Simulation summary

According to HSE06, SrZn2Sn2 (P21/m) has a density of states within about 0.2 eV of the Fermi level of 0.154 states/eV per atom.